{"formula": "AlClI adsorbed on Al-terminated D023-ZrAl3(110)", "xc": "rev-vdW-DF2", "minimum bond length from adsorbed-species aluminum to surface zirconium [Å]": 2.70, "shortest aluminum-aluminum bond from adsorbate to surface [Å]": 2.91, "minimum bond length from adsorbed-species chlorine to surface aluminum [Å]": 2.63, "minimum bond length from adsorbed-species iodine to surface aluminum [Å]": 3.02, "adsorbate Al–Cl bond length [Å]": 2.24, "adsorbate Al–I bond length [Å]": 2.63}